Computed values

orthorhombic PtSi (Pnma, orthorhombic), brittle cleavage parallel to the (001) crystallographic plane, MnP prototype, lattice parameters b < a < c, cut across a 0.98 Å interplanar gap, each side ending in Si; r2SCAN (remark: in r2SCAN the structure is unstable, or nearly so, even before it's strained); density of broken bonds: 39.5 per nm²